DFT results

When Sc<sub>3</sub>IrCu<sub>2</sub>Al<sub>3</sub> (space group P-62m) is calculated with r²SCAN, the average net Bader charge per Sc atom is 1.55 e, the average net Bader charge per Ir atom is -4.28 e, the average net Bader charge per Cu atom is -2.10 e and the average net Bader charge per Al atom is 1.28 e.
We ran r²SCAN on Cu<sub>3</sub>Sn (space group Pm-3m) and found that its average net Bader charge per Cu atom is -0.07 e and its average net Bader charge per Sn atom is 0.21 e.
When NpCo<sub>2</sub>Ge<sub>2</sub> (space group I4/mmm) is calculated with r²SCAN, the density of states at the Fermi level is 0.51 per eV per atom.
We ran r²SCAN on LaSc<sub>2</sub>Cu<sub>6</sub> (space group P6/mmm) and found that its nearest-neighbour spacing d(Cu–Cu) is 2.32 Å, its closest Sc–Cu contact distance is 2.93 Å and its closest La–Cu contact distance is 2.99 Å.
When Bi2Pd3RhO8 (space group P-1) is calculated with r²SCAN, the ρλ along the worst axis is 134 ×10⁻¹⁶ Ω m².
When Li<sub>6</sub>AuSn (space group R-3m) is calculated with r²SCAN, the DOS at E<sub>F</sub> with SOC is 0.24 per eV per atom.
When CsPbYCl<sub>6</sub> (space group P312) is calculated with r2SCAN+rVV10, the cell volume per atom is 37 Å^3/atom.
We ran r²SCAN on YScFe4B4 (space group P4/mmm) and found that its nearest-neighbour spacing d(B–B) is 1.84 Å, its closest Fe–B contact distance is 2.09 Å, its closest Sc–B contact distance is 2.59 Å and its closest Y–B contact distance is 2.75 Å.
When BaYAuTe<sub>2</sub>S (space group Cmcm) is calculated with r2SCAN+rVV10, the electron occupation of the 5p subshell per barium atom is 6.0, the occupied Ba 5p band centre relative to the VBM is -13.44 eV, the electron occupation of the 4d subshell per yttrium atom is 1.9, the electron occupation of the 5d subshell per gold atom is 9.7, the occupied Au 5d band centre relative to the VBM is -4.15 eV and the electron occupation of the 5s subshell per tellurium atom is 1.8.
When BaSr<sub>2</sub>Bi<sub>2</sub> (space group P-3m1) is calculated with r2SCAN+rVV10, the effective mass of conduction electrons within the a–b plane is 0.58 m_e and the m<sub>e</sub>*[001] is 0.63 m_e.
We ran r2SCAN+U on cubic double perovskite Sr2MnWO6 and found that its energy separation to the next valence band of the same spin is 0.01 eV.
We ran r²SCAN on MgCuZn11 (space group C2/m) and found that its average net Bader charge per Mg atom is 1.62 e, its average net Bader charge per Cu atom is -0.34 e and its average net Bader charge per Zn atom is -0.12 e.
When Sc<sub>8</sub>Ni<sub>2</sub>In (space group C2/m) is calculated with r²SCAN, the largest local spin moment inside an integration sphere is 0.46 Bohr magnetons.
When Nb<sub>2</sub>Ru (space group P-3m1) is calculated with r²SCAN, the ρλ along the worst axis is 13.9 ×10⁻¹⁶ Ω m².
We ran r²SCAN on LaCu2In2 (space group I4/mmm) and found that its real dielectric function ε<sub>1</sub>(633 nm) is -4.8 and its absorptive part ε<sub>2</sub> of the complex permittivity for 633 nm light is 15.
We ran r²SCAN on VFeAl (space group I4mm) and found that its logarithmic volume derivative of the magnetic moment is 4.20 and its B is 123 GPa.